DFT results

According to DFT-r2SCAN, the O vacancy next to Sn substituting for Hf (V_O–Sn_Hf) in monoclinic hafnium dioxide (P21/c, monoclinic) (O site with Hf coordination number 3 and average bond distance 2.08 Å, supercell moment 0 μB for charge +2, 1 μB for charge +1, metastable atomic arrangement for charge +2) (remark: one charge is never the lowest (negative U); such energies were too low in their lab check) has an Eem for electron capture at q = +2 (vertical, if radiative) of 0.87 eV and a vertical photoionization energy for electron emission from charge state +1 of 3.61 eV.